Simulation summary

AlVScAs (Pmn21, No. 31) by r2SCAN meta-GGA (remark: doubtful: it includes the strain energy of another functional's geometry) => heat of formation -0.53 eV atom⁻¹
Ga4AsPSb2 (P-4m2), 2 + 2 superlattice by DFT (PBE) => heat of formation -0.22 eV atom⁻¹
ordered Hf0.5Zr0.5TiNbN3 (P3m1, No. 156), periodic 2/2 multilayer by DFT (PBEsol) => N(E) within ~0.4 eV of EF 0.387 states/eV per atom
ordered Cd0.5Zn0.5Te0.25Se0.5S0.25 (R3m, No. 160), periodic 1/1 multilayer by DFT (PBEsol) => volume per atom 25.8 Å³ per atom
SnZrS2SeTe (P3m1, No. 156), periodic 2/2 multilayer by optB88-vdW (remark: doubtful: it includes the strain energy of another functional's geometry) => heat of formation -0.86 eV atom⁻¹
PdRuFe4 (Cmmm), 1 + 1 superlattice by MACE-MPA-0 (machine-learned potential) => volume per atom 13.2 Å³ per atom
ordered Al0.5Ga0.5N (P3m1, No. 156), periodic 1/1 multilayer by SevenNet-0+D3(BJ) (machine-learned potential) => volume per atom 10.9 Å³ per atom
Pb2MnSe2Te (P3m1) by WC (remark: doubtful: it includes the strain energy of another functional's geometry) => heat of formation -0.39 eV atom⁻¹
In2AlNSb2 (I-4m2) by r2SCAN+D3(BJ) (remark: doubtful: it includes the strain energy of another functional's geometry) => heat of formation 0.06 eV atom⁻¹
ordered InSe0.5S0.5, 2D form, two stacked monolayers, same orientation, sulfur over hollow sites by BLYP+D3(BJ) (remark: doubtful) => conduction band minimum below the vacuum level 4.42 eV
CrPCl, sheet, two layers, turned 180°, P over Cl by rev-vdW-DF2 (remark: doubtful) => workfunction 6.38 eV
Fe2PdPtNi4 (Pmm2), 1 + 1 superlattice by DFT (PBEsol) => volume per atom 11.9 Å³ per atom
GaSe, 2D form by PBE+D3(BJ) => ionization potential 5.84 eV
TaHfLi2 (Pmm2, No. 25) by DFT (PBE) => volume per atom 19.2 Å³ per atom
Ba3SrSb2 (Immm) by DFT (PBE) => volume per atom 42.9 Å³ per atom
ordered Al0.5In0.5GaNAs (Pm, No. 6), periodic 1/1 multilayer by DFT (PBE) => ρ 5.271 g/cm3, mean nearest-neighbour (NN) spacing 2.111 Å, lattice parameter along the a axis 6.150 Å, cell length b 3.636 Å, c lattice constant 6.469 Å, interaxial angle β in the conventional cell 90.21 °
GeSb2STe3, sheet, two layers, turned 180°, Te over Te by rev-vdW-DF2 (remark: doubtful: the k-mesh, or the interpolation on it, may be too coarse) => workfunction 4.43 eV
HfSnO4 (P21/c) by DFT (PBE) => lattice parameter along the a axis 5.840 Å, cell length b 4.847 Å, c lattice constant 5.826 Å, ρ 7.862 g/cm3, mean nearest-neighbour (NN) spacing 2.086 Å, interaxial angle β in the conventional cell 112.3 °
ordered In0.5Ga0.5Te, 2D form, 180°-twisted bilayer, Te-on-Te stacking by PBEsol+D3 (remark: doubtful) => conduction band minimum below the vacuum level 4.03 eV
WNbS2Te2 (R3m, No. 160), periodic 1/1 multilayer by PBE+D3(BJ) => heat of formation -0.62 eV atom⁻¹
InAlN2 (I-42d) by DFT (PBE) => computed bandgap energy 1.27 eV; vs experiment: Al0.5In0.5N (alloy, wurtzite, P63mc): optical gap = 2.56 eV (film, sputtered on sapphire, degenerate n-type 10^20-10^21 cm-3, Burstein-Moss shifted)
La4Sb2F4BrCl (Pmm2, No. 25), periodic 1/1 multilayer by SevenNet-0 (machine-learned potential) => volume per atom 23.0 Å³ per atom
Sn2WZrS8 (C2/m, No. 12) by MS2 => computed bandgap energy 0.00 eV
ordered Ba0.5Sr0.5WO3 (P4/mmm, No. 123) by DFT (PBEsol) => ρ 8.921 g/cm3, mean nearest-neighbour (NN) spacing 2.158 Å, lattice parameter along the a axis 4.002 Å, c lattice constant 8.003 Å, average nearest-neighbor distance around W (CN = 6) 2.001 Å
ordered Zr0.5Ti0.5Ge (Pmma, No. 51) by rSCAN => N(E) within ~0.4 eV of EF 0.454 states/eV per atom
AlB2-type TiB2 (P6/mmm, No. 191) by DFT (PBEsol) => lattice parameter along the a axis 3.019 Å, c lattice constant 3.186 Å, ρ 4.588 g/cm3, mean nearest-neighbour (NN) spacing 1.949 Å, average nearest-neighbor distance around Ti (CN = 12) 2.361 Å; vs experiment: a = 3.03 Å (hexagonal), density = 4.5 g/cm³ (pore-free)
Cu4Ag2NiCo (P4/mmm, No. 123), periodic 1/1 multilayer by r2SCAN meta-GGA (remark: not the ground state) => net spin moment 0.25 μB/atom
CoNiSi2Ge2 (P4mm), 1 + 1 superlattice by DFT (PBE) => heat of formation -0.28 eV atom⁻¹
ordered AlSb0.5As0.5 (P-4m2, No. 115), periodic 1/1 multilayer by DFT (PBE) => volume per atom 26.8 Å³ per atom
TaS2, sheet by r2SCAN+rVV10 (remark: doubtful: it includes the strain energy of another functional's geometry) => heat of formation -1.16 eV atom⁻¹
Ni2PtIrGeSi3 (Pm, No. 6), periodic 2/2 multilayer by DFT (PBE) => N(E) within ~0.4 eV of EF 0.268 states/eV per atom
InS, 2D form, parallel-stacked bilayer, S on top of In by optB88-vdW => conduction band minimum below the vacuum level 5.30 eV